* film of Al₂O₃(0001) (R3̄c) on CaMg₂Sb₂(0001) (P3̄m1): r2SCAN+rVV10 separation work 2.36 J m-2, shortest interatomic distance across the interface 2.21 Å, interfacial dipole energy -1.28 eV
* rock-salt hafnium monocarbide (Fm3̄m): r2SCAN+rVV10 compression modulus 250 GPa; vs experimental value: bulk modulus = 242 GPa (B1 NaCl, 298 K)
* ZrSSe on MoTe2: r2SCAN+rVV10 (remark: unreliable, as it has next to no gap) E_b 15.9 meV Å⁻², interlayer spacing 3.62 Å, interface dipole potential step 0.208 eV
* Fd-3m TiW(100) [bcc (100)] on P63mc AlN(10-10): r2SCAN+rVV10 shortest interatomic distance across the interface 2.19 Å, interfacial dipole energy 0.554 eV
* film of InTe(100) (Fm3̄m) on SnF₄(001) (I4/mmm): r2SCAN+rVV10 shortest interatomic distance across the interface 2.01 Å, interfacial dipole energy -2.95 eV
* In₀.₁₈₇₅Ga₀.₈₁₂₅As₀.₂₅Sb₀.₇₅–In₀.₆₈₇₅Al₀.₃₁₂₅As₀.₁₈₇₅Sb₀.₈₁₂₅ heterointerface grown on GaSb(001): HSE06+SOC conduction band offset (second layer relative to the first layer) 0.292 eV, valence band offset (first layer relative to the second layer) -0.0177 eV, calculated energy gap of the first layer 0.313 eV, calculated energy gap of the second layer 0.587 eV
* LaOCl(001) (P4/nmm)/PrOBr(001) (P4/nmm) stack: r2SCAN+rVV10 with HSE06 band edges (remark: 4f levels left out) valence band offset (film relative to the substrate) -0.316 eV, conduction band offset (film relative to the substrate) -0.0927 eV
* PtSeS/PtSeTe van der Waals heterostructure: HSE06 with r2SCAN's spin-orbit shift calculated energy gap of the bottom layer 1.13 eV, calculated energy gap of the top layer 2.11 eV
* 1L-WSe₂/graphite interface: r2SCAN+rVV10 with HSE06 band edges (remark: this method failed a lab check: a barrier's change between two contacts, against spectra) n-type Schottky barrier height 1.02 eV, p-type Schottky barrier height 0.728 eV
* Al₂Si₂O₇/GaN heterojunction: r2SCAN (remark: a learned potential made the glass) gate insulator density ρ_ins 2.38 g cm⁻³, ion-clamped dielectric constant of the insulator 2.26
* film of SiTe₂(101̄0) (P3̄m1) on AlN(101̄0) (P6₃mc): r2SCAN+rVV10 (remark: this method failed a lab check: work of separation) separation work 0.880 J m-2
* film of ScPd₃(100) (Pm3̄m) on SrTiO₃(100) (Pm3̄m): r2SCAN+rVV10 shortest interatomic distance across the interface 2.04 Å, interfacial dipole energy 2.82 eV
* film of TmIn₃(111) (Pm3̄m) on AlN(0001)A (P6₃mc), fit 2: r2SCAN+rVV10 shortest interatomic distance across the interface 2.20 Å, interfacial dipole energy 1.25 eV
* Al(100) (Fm3̄m)/ZrO₂(110) (P2₁/c), fit 2: r2SCAN+rVV10 with HSE06 band edges (remark: this method failed a lab check: a barrier's change between two metals on one substrate) n-type Schottky barrier height 0.915 eV, p-type Schottky barrier height 4.29 eV; vs experimental value: Al on ZrO2: Schottky barrier for electrons = 2.7 eV (ALD film on (100) Si, internal photoemission)
* P63/mmc BN(0001) on P4/nmm AcOCl(001): r2SCAN+rVV10 with HSE06 band edges valence band offset (film relative to the substrate) 0.892 eV, conduction band offset (film relative to the substrate) 0.718 eV
* 1L-MoTe₂/Au(111) interface: r2SCAN+rVV10 work per unit area to rigidly separate the interface 0.784 J m-2, interfacial spacing 2.84 Å, contact work function 5.15 eV, change in vacuum level upon adsorption of the 2D material -0.856 eV
* Si₀.₉₃₇₅Ge₀.₀₆₂₅–Si₀.₃₄₃₇₅Ge₀.₆₅₆₂₅ heterointerface grown on Si₀.₆₂₅Ge₀.₃₇₅(001): HSE06+SOC conduction band offset (second layer relative to the first layer) 0.426 eV, valence band offset (first layer relative to the second layer) -0.467 eV, calculated energy gap of the first layer 0.892 eV, calculated energy gap of the second layer 0.851 eV
* SnS₂/HfS₃ van der Waals heterostructure: r2SCAN+rVV10 E_b 14.5 meV Å⁻², interlayer spacing 3.40 Å, interface dipole potential step 0.0603 eV
* Fm-3m NaCl(100) on I4mm BaSrTi2O6(110) [perovskite (100)]: r2SCAN+rVV10 separation work 1.11 J m-2, shortest interatomic distance across the interface 2.51 Å, interfacial dipole energy 0.0572 eV
* film of RuO₂(100) (P4₂/mnm) on TiO₂(100) (P4₂/mnm), fit 3: r2SCAN+rVV10 (remark: this method failed a lab check: work of separation) separation work 2.80 J m-2
* AlScYLaO₆(001) (P4₂/n): r2SCAN specific surface energy 1.9 J m-2
* SnTi₆N₃ (Cmc2₁): r2SCAN volume 13 A^3/atom
* Al(111) (Fm3̄m)/ZnS(111)A (F4̄3m), fit 2: r2SCAN+rVV10 with HSE06 band edges (remark: this method failed a lab check: a barrier's change between two metals on one substrate) n-type Schottky barrier height 1.46 eV, p-type Schottky barrier height 1.94 eV; vs experimental value: Al on ZnS: Schottky barrier for electrons = 0.8 eV (300 K)
* film of PbBrF(001) (P4/nmm) on InBr(010) (Cmcm): r2SCAN+rVV10 separation work 0.198 J m-2, shortest interatomic distance across the interface 3.52 Å, interfacial dipole energy -0.175 eV